3C-carborundum, copper-for-silicon substitution (CuSi), charge q = 0, 2S = 3, n_def = 1×10²⁰ cm⁻³ | PBEsol (partly with r2SCAN force constants) + T-matrix and Boltzmann transport (remark: the same calculation in r2SCAN missed its lab check; leaves out scattering by the defect's spin or reorientation; may not be converged in the phonon mesh; from a small supercell, whose images affect the defect strongly) | lattice thermal conductivity at 300 K with a boundary scattering length of 20 nm 29.2 W/(m K) | lattice thermal conductivity at 300 K with a boundary scattering length of 100 nm 62.9 W/(m K) | lattice thermal conductivity at 300 K with a boundary scattering length of 1000 nm 106 W/(m K)